{"formula": "Cd3Zn2Se2Te3", "sg": "R3m", "case": "(11-20) surface, 8.7 Å film", "xc": "PBEsol", "electron affinity [eV]": 4.0}
{"formula": "Ca2 Pd3 Zn1", "sg": "R3̄m", "case": "substitutional Zr impurity at the Ca site, 1 in every 8 substituted", "xc": "BLYP", "density of states within about 0.4 eV of the Fermi level [states/eV per atom]": 0.473}
{"formula": "Mg1 O4 Si1 Zn1", "sg": "Imma", "xc": "r2SCAN", "volume [Å³/atom]": 10}
{"formula": "InAl8", "sg": "I4/mmm", "xc": "r2SCAN+SOC", "volume [Å³/atom]": 17}
{"formula": "La1 Pd4 Sn2 (0 0 1)", "sg": "P4₂/mnm", "case": "slab thickness = 4.2 Å", "xc": "HSE06", "density of states within about 0.2 eV of the Fermi level [states/eV per atom]": 0.884}
{"formula": "N1 Ni2 Si2 Sr1 (1 0 0)", "sg": "I4/mmm", "case": "slab thickness = 5.7 Å", "xc": "PBEsol", "work function [eV]": 3.7}
{"formula": "Al1 La1 O5 Si1", "sg": "C2/c", "xc": "PBEsol", "remark": "doubtful: two programs disagree under PBEsol", "mean electron mass [m_e]": 0.63}
{"formula": "Fe7 Rh1", "sg": "Im3̄m", "case": "neutral missing Fe atom (next to 8 Fe), 32-atom supercell, Rh-rich conditions", "xc": "r2SCAN", "defect formation energy [eV]": 1.8}
{"formula": "ilmenite NiTiO₃", "case": "substitutional Lu impurity at the Ti site, 1 in every 8 substituted", "xc": "PBEsol+DMFT", "remark": "not the ground state", "largest lasting moment of a d shell in the paramagnet [μB]": 1.842, "largest instantaneous moment of a d shell [μB]": 1.891}
{"formula": "VSn3SSe7", "sg": "Cm", "case": "sheet, 2 layers", "xc": "HSE06+D3(BJ)", "net moment [μB/atom]": 0.1}
{"formula": "MgZn3Se3Te", "sg": "P3m1", "case": "Bi substituting for Te, 1 in 4", "xc": "r2SCAN", "remark": "doubtful: the moment doesn't fit the electron count, so bands are partly filled on this k-mesh", "calculated widest gap near the Fermi level [eV]": 0.205, "calculated gap between filled and empty levels [eV]": 0.000}
{"formula": "Mo2 Se4 Te4 Ti1 W1", "sg": "Cm", "xc": "r2SCAN+D3(BJ)", "density of states within about 0.4 eV of the Fermi level [states/eV per atom]": 0.349, "energy of mixing from WMoSe2Te2 and TiMoSe2Te2 in the C2/m structure [meV/atom]": 0.905}
{"formula": "ordered MgSe₀.₅Te₀.₅ (1 1 0)", "sg": "I4̄2d", "case": "slab thickness = 4.4 Å", "xc": "MS-B86bl", "electron affinity [eV]": 2.6}
{"formula": "Ag2 Ca1 Se2", "sg": "P3̄m1", "xc": "LDA", "remark": "doubtful: it includes the strain energy of another functional's geometry", "energy of formation [eV/atom]": -0.8}
{"formula": "Co1 Ni1 Zn2", "sg": "Fm3̄m", "xc": "r2SCAN", "density of states within about 0.2 eV of the Fermi level [states/eV per atom]": 0.518, "mean Fermi velocity [10⁵ m/s]": 3.815}
{"formula": "Ca1 Ru1 Y2 (1 1 0)", "sg": "P4/mmm", "case": "slab thickness = 4.8 Å", "xc": "PET-MAD-S 1.6 (machine-learned potential)", "surface energy [J/m2]": 0.8}
{"formula": "Cu2ZnSnO4", "sg": "Pmm2", "case": "Al substituting for Zn, 1 in 4", "xc": "HSE06+D3(BJ)", "net spin moment of the cell [μB]": 3, "largest spin moment on one atom [μB]": 0.717}
{"formula": "MgZn2S3", "sg": "P31m", "case": "Br substituting for S (next to 4 Zn), 1 in 18", "xc": "HSE06", "remark": "doubtful: it includes the strain energy of another functional's geometry", "substitution energy [eV]": 2.4}
{"formula": "Al1 As7 Ga2 In4", "sg": "R3m", "case": "neutral Al-on-Ga antisite (site 1 of 2), 56 atoms per supercell", "xc": "r2SCAN", "calculated widest gap near the Fermi level [eV]": 0.230, "calculated gap between filled and empty levels [eV]": 0.230}
{"formula": "MnCoPd3Ni3", "sg": "P4mm", "case": "Li substituting for Ni (next to 2 Co, 2 Mn, 6 Ni and 2 Pd), 1 in 12", "xc": "PBEsol", "density of states within about 0.4 eV of the Fermi level [states/eV per atom]": 1.139, "spin polarisation near the Fermi level [%]": -45.62, "net spin moment of the cell [μB]": 32.48, "largest spin moment on one atom [μB]": 3.538}
{"formula": "L12 PtCu₃", "case": "substitutional Bi impurity at the Pt site, 1 in every 8 substituted", "xc": "PET-MAD-S 1.6 (machine-learned potential)", "substitution energy [eV]": 2.1}
{"formula": "ZrS", "sg": "P4/nmm", "case": "(100) surface, 8.9 Å film", "measured": "bulk ZrS (NaCl type, Fm-3m): band gap 0 eV (a metal, no gap)", "xc": "HSE06", "calculated band gap [eV]": 0.0}
{"formula": "S2 Se4 Zr3", "sg": "C2/m", "case": "two-dimensional structure, 3-layer-thick film", "xc": "vdW-DF", "ionization energy [eV]": 5.8}
{"formula": "HgZn4Te5", "sg": "I-4m2", "case": "neutral Te vacancy (site 2 of 3), 30-atom cell", "xc": "HSE06", "calculated widest gap near the Fermi level [eV]": 1.681, "calculated gap between filled and empty levels [eV]": 1.681}
{"formula": "S2 Sn1", "sg": "I4₁/amd", "case": "substitutional Re impurity at the Sn site, 1 in every 8 substituted", "xc": "r2SCAN", "substitution energy [eV]": 0.5}
{"formula": "Ba2 H2 Se1 (101̄1)", "sg": "P3̄m1", "case": "slab thickness = 10.4 Å", "xc": "HSE06", "distance between the film's outermost nuclei [Å]": 9.486, "shortest distance between two atoms [Å]": 2.453}
{"formula": "Al1 Ga1 In6 N8", "sg": "Cm", "case": "neutral missing In atom (site 2 of 6), 32-atom cell, μi = μi(pure element)", "xc": "r2SCAN+D4", "defect formation energy [eV]": 6.3}
{"formula": "As4 Ga7 Hg1 P4", "sg": "P1", "case": "middle impurity pair", "xc": "PBEsol", "remark": "doubtful: the cell, or its vacuum, may be too small for this result", "interaction energy of the pair (negative for attraction) [eV]": -0.010}
{"formula": "MgNd2Ni2", "sg": "P4/mbm", "case": "(100) surface, 3.7 Å film", "xc": "PET-OMat-S (machine-learned potential)", "surface energy [J/m2]": 1.0}
{"formula": "Ca2InGaN2", "sg": "P4mm", "case": "Y substituting for Ca (site 1 of 2), 1 in 8", "xc": "r2SCAN+SOC", "remark": "doubtful", "density of states within about 0.4 eV of the Fermi level [states/eV per atom]": 0.100}
{"formula": "Bi1 Mg2 O6 Sc1", "sg": "R3", "case": "substitutional Y impurity at the Sc site, 1 in every 7 substituted", "xc": "B1WC", "calculated widest gap near the Fermi level [eV]": 3.437, "calculated gap between filled and empty levels [eV]": 3.437}
{"formula": "ordered Zr₀.₅Ti₀.₅B₂ (112̄0)", "sg": "P6/mmm", "case": "slab thickness = 6.2 Å", "xc": "HSE06", "remark": "doubtful: it includes the strain energy of another functional's geometry", "surface energy [J/m2]": 4.0}